Calculated properties

compound, space group, case, method, remark, result
RhSnS, P2_1/c, "As incorporated on the S sublattice, in the growth limit that most favours this defect", r2SCAN with HSE06 band edges, -, E_form (EF at midgap) 0.85 eV
θ-Al2O3, C2/m, "interstitial Li (Li_i) diffusion, q = +1", r²SCAN, -, migration barrier height along [0 1 0] 0.38 eV; two-dimensional migration barrier ΔEm in the (2 0 -1) plane (upper limit) 1.32 eV; activation barrier for 3D migration (upper bound) 1.85 eV
HfSiO4, I4_1/amd, complex of a Hf-site vacancy and F incorporated on the O sublattice, HSE06, F_O–v_Hf(-5) has rearranged away from the named sites; the host may rearrange around F_O–v_Hf(-5); F_O–v_Hf(-5) may not be converged, metastable (−4/−5) level relative to the valence band maximum 6.11 eV; metastable (−4/−5) level's depth below the conduction band minimum 1.13 eV
InAlN2, Pna2_1, "(100) surface plane, terminated by InN over Al, from the bulk band edges", HSE06, -, ionisation energy 6.2 eV
clausthalite (PbSe), -, "(100) surface plane, terminated by PbSe over PbSe", r2SCAN+rVV10, -, surface energy per unit area 0.4 J/m^2
Co, Fm-3m, "(110) surface plane, terminated by half a plane of Co over Co", r²SCAN, -, outward relaxation of surface Co atoms relative to the slab center -0.20 Å
Cu2SiSe3, Cc, interstitial Si, r2SCAN with HSE06 band edges, further charges may be stable, number of unpaired electrons in the +2 charge state 0.00; number of unpaired electrons in the 0 charge state 0.00; number of unpaired electrons in the -1 charge state 1
In2Ti2O7, C2/m, "N incorporated on the O sublattice, 4i position, fractional coordinates 0.43, 0, 0.73", r2SCAN with HSE06 band edges, -, full width at half maximum of the emission band at room temperature for electron capture at charge 0 0.69 eV
Ag3NbS4, P-43m, "interstitial H, in the growth limit that most favours this defect", r2SCAN+rVV10 with HSE06 band edges, -, formation energy at the VBM for charge state +1 0.87 eV; formation energy at the VBM for charge state 0 2.14 eV; formation energy at the VBM for charge state -1 3.85 eV
Sr2PdSb2, C2/m, "(20-1) surface plane, terminated by Sb over Sr", r2SCAN+rVV10, -, outward relaxation of surface Sb atoms relative to the slab center 0.05 Å
monoclinic HfO2, P2_1/c, complex of Ba incorporated on the Hf sublattice and Ba incorporated on the Hf sublattice, HSE06, shallow levels aren't counted, most negative thermodynamically stable charge state -4 e
IrPS, P2_13, "Se incorporated on the S sublattice, in the growth limit that most favours this defect", r2SCAN with HSE06 band edges, -, formation energy at the VBM for charge state 0 0.23 eV
La2Rh2Ga, Cmce, "(110) surface plane, terminated by Ga over LaRh and, on the other side, terminated by LaRh over LaRh", r²SCAN, -, averaged surface energy E_surf 1.06 J/m^2; average isotropic surface stress (positive = tensile) 0.9 N/m
tetradymite-type Bi2Te2Se, R-3m, "(0001) surface, ending in Te over Bi, from the bulk band edges", r2SCAN+rVV10, -, ionisation energy 5.2 eV
Ge3Te4, R-3m, -, r2SCAN+rVV10, -, exfoliation energy (E_exf) 23.4 meV Å⁻²; layer exfoliation energy (ΔE_exf) 47 meV per atom; monolayer density of states at the Fermi level 0.53 per eV per atom; work function W of the 2D sheet 4.91 eV; monolayer thickness excluding van der Waals radii 10.53 Å
ZnP2N4, R-3, "(11-20) surface plane, terminated by ZnP2 over 6 N, from the bulk band edges", HSE06, -, electron affinity (EA) 1.2 eV